According to PET-OMat-S (machine-learned potential), Ti2PtPdSi2 (space group Pmn21, No. 31) (uniaxial strain ∥ [001]: +1.2%) has an E(ε) − E(0) of 1.574 meV atom⁻¹ and an axial stress under uniaxial loading (tensile positive) of 2.788 GPa.

According to SevenNet-l3i5 (machine-learned potential), Pt3NiSi4 (space group Pmc21) (+0.75% biaxial strain in the (001) plane) has an E(ε) − E(0) of 1.010 meV atom⁻¹ and a mean in-plane normal stress in the tension-positive convention of 1.479 GPa.

At the DFT-PBE level, beta-cristobalite SiO2 (space group Fd-3m, No. 227) (uniaxial strain ∥ [111]: -1.2%) shows an E(ε) − E(0) of 1.715 meV atom⁻¹ and an axial stress under uniaxial loading (tensile positive) of -2.458 GPa.

At the MACE-MPA-0 (machine-learned potential) level, Ru3IrO8 (space group Cmmm, No. 65) ((010) plane strained biaxially by +2%, remaining dimensions unchanged) shows an E(ε) − E(0) of 16.18 meV atom⁻¹ and a mean in-plane normal stress in the tension-positive convention of 11.42 GPa.

At the DFT-PBEsol level, Au4InBi (space group R3) (-4.5% biaxial strain in the (0001) plane, other dimensions held) (remark: doubtful) shows an E(ε) − E(0) of 75.22 meV atom⁻¹.

According to revTPSS, Al2O3 (space group R3m, No. 160) (under biaxial strain of +1.5% in the (0001) plane) has an E(ε) − E(0) of 6.520 meV atom⁻¹ and a mean in-plane normal stress in the tension-positive convention of 7.724 GPa.

According to Stillinger-Weber (force field), type-VIII clathrate Si (uniaxial strain ∥ [001]: +3.6%) has an E(ε) − E(0) of 9.241 meV atom⁻¹ and an axial stress under uniaxial loading (tensile positive) of 3.583 GPa.

According to PET-MAD-S 1.6 (machine-learned potential), fluorite-type TiH2 (uniaxial strain ∥ [111]: +1.2%) has an E(ε) − E(0) of 0.367 meV atom⁻¹ and an axial stress under uniaxial loading (tensile positive) of 1.377 GPa.

According to WC, In4GaP3Sb2 (space group R3m, No. 160) (under biaxial strain of -3% in the (11-20) plane) has an E(ε) − E(0) of 16.19 meV atom⁻¹ and a mean in-plane normal stress in the tension-positive convention of -3.122 GPa.

According to LCBOP (force field), a sheet of C (-2.4% biaxial strain in its plane) has an E(ε) − E(0) of 42.01 meV atom⁻¹ and an avg. in-plane σ2D (tension > 0) of -11.52 N/m.

At the DFT-PBE level, InGa2As3 (space group Imm2) (+0.5% biaxial strain in the (010) plane) shows an E(ε) − E(0) of 0.418 meV atom⁻¹ and a mean in-plane normal stress in the tension-positive convention of 0.578 GPa.

At the DFT-PBEsol level, BaSb2O6 (space group P-31m) (-1.2% biaxial strain in the (11-20) plane) shows an E(ε) − E(0) of 2.288 meV atom⁻¹ and a mean in-plane normal stress in the tension-positive convention of -1.719 GPa.

At the r2SCAN+D3(BJ) level, Ta2MoReS8 (space group Cm) (+1.2% biaxial strain in the (100) plane) shows an E(ε) − E(0) of 4.182 meV atom⁻¹ and a mean in-plane normal stress in the tension-positive convention of 3.194 GPa.

At the PET-MAD-S 1.6 (machine-learned potential) level, rhombohedral BaTiO3 (space group R3m) (+1.6% biaxial strain in the (0001) plane) shows an E(ε) − E(0) of 5.939 meV atom⁻¹ and a mean in-plane normal stress in the tension-positive convention of 4.388 GPa.

At the PET-MAD-S 1.6 (machine-learned potential) level, Hf3Al3C5 (space group P63/mmc, No. 194) (under biaxial strain of +1% in the (0001) plane) shows an E(ε) − E(0) of 3.582 meV atom⁻¹ and a mean in-plane normal stress in the tension-positive convention of 4.684 GPa.

At the GFN1-xTB (tight binding) level, ordered PbTe0.25Se0.75 (space group Pm-3m, No. 221) (uniaxial strain ∥ [111]: -3.6%) shows an E(ε) − E(0) of 5.136 meV atom⁻¹ and an axial stress under uniaxial loading (tensile positive) of -1.606 GPa.

At the DFT-PBE level, Pt2TlS3 (space group P-3m1, No. 164) (under biaxial strain of +0.75% in the (0001) plane) shows an E(ε) − E(0) of 0.874 meV atom⁻¹ and a mean in-plane normal stress in the tension-positive convention of 0.815 GPa.

According to PET-OMat-S (machine-learned potential), SnGe2Si3N8 (space group Pm, No. 6) (uniaxial strain ∥ [001]: -2%) has an E(ε) − E(0) of 3.367 meV atom⁻¹ and an axial stress under uniaxial loading (tensile positive) of -4.272 GPa.

According to SevenNet-0 (machine-learned potential), MnSO4 (space group Cmcm) (+2.4% uniaxial strain along [010]) has an E(ε) − E(0) of 1.352 meV atom⁻¹ and an axial stress under uniaxial loading (tensile positive) of 1.533 GPa.

At the DFT-PBEsol level, Sn2GeC (space group I212121, No. 24) (under biaxial strain of +3.6% in the (001) plane) shows an E(ε) − E(0) of 14.62 meV atom⁻¹ and a mean in-plane normal stress in the tension-positive convention of 2.863 GPa.

According to MACE-MPA-0 (machine-learned potential), CdZnTi2O6 (space group R3, No. 146) (under biaxial strain of -1% in the (0001) plane) has an E(ε) − E(0) of 2.545 meV atom⁻¹ and a mean in-plane normal stress in the tension-positive convention of -3.597 GPa.

At the rev-vdW-DF2 level, WMoS2Se2 (space group P3m1, No. 156) (under biaxial strain of +1.2% in the (0001) plane) shows an E(ε) − E(0) of 4.180 meV atom⁻¹ and a mean in-plane normal stress in the tension-positive convention of 2.824 GPa.

At the PET-OMAD-S (machine-learned potential) level, CoPdSbAs (space group Pmm2, No. 25) ((001) plane strained biaxially by +2.4%, remaining dimensions unchanged) shows an E(ε) − E(0) of 16.70 meV atom⁻¹ and a mean in-plane normal stress in the tension-positive convention of 6.292 GPa.

At the DFT-PBEsol level, Ti2NbWCo8 (space group Pmm2, No. 25) ((010) plane strained biaxially by +2%, remaining dimensions unchanged) (remark: doubtful) shows an E(ε) − E(0) of 15.13 meV atom⁻¹.

At the PBE+D3(BJ) level, ordered AlSe0.75S0.25 (space group P3m1, No. 156) ((0001) plane strained biaxially by +1.6%, remaining dimensions unchanged) shows an E(ε) − E(0) of 4.370 meV atom⁻¹ and a mean in-plane normal stress in the tension-positive convention of 1.853 GPa.

According to PET-OMat-S (machine-learned potential), zinc-blende AlAs (+3% shear deformation between [001] and [110]) has an E(ε) − E(0) of 3.329 meV atom⁻¹ and a shear stress τ of 1.528 GPa.

At the PBE+D3(BJ) level, Sb2STe2 (space group R3m, No. 160) (under biaxial strain of +2.25% in the (0001) plane) shows an E(ε) − E(0) of 6.843 meV atom⁻¹ and a mean in-plane normal stress in the tension-positive convention of 1.670 GPa.

According to DFT-PBE, wurtzite AlN (space group P63mc, No. 186) (+3.6% shear deformation between [0001] and [1-100]) has an E(ε) − E(0) of 4.819 meV atom⁻¹ and a shear stress τ of 4.030 GPa.

At the SevenNet-0 (machine-learned potential) level, 4H-SiC (space group P63mc, No. 186) (under biaxial strain of -1.6% in the (0001) plane) shows an E(ε) − E(0) of 8.498 meV atom⁻¹ and a mean in-plane normal stress in the tension-positive convention of -8.373 GPa.

According to rigid-ion Morse (force field), SrCaTi2O6 (space group I-42m) (+1.5% shear strain between [100] and [001]) has an E(ε) − E(0) of 0.903 meV atom⁻¹ and a shear stress τ of 1.763 GPa.

At the DFT-r2SCAN level, Pb4C3Ge (space group P-4m2) (-2% biaxial strain in the (001) plane) (remark: doubtful) shows an E(ε) − E(0) of 6.043 meV atom⁻¹.

At the SevenNet-0 (machine-learned potential) level, stannite-type Cu2CoSiS4 (under biaxial strain of -0.8% in the (001) plane) shows an E(ε) − E(0) of 0.369 meV atom⁻¹ and a mean in-plane normal stress in the tension-positive convention of -0.416 GPa.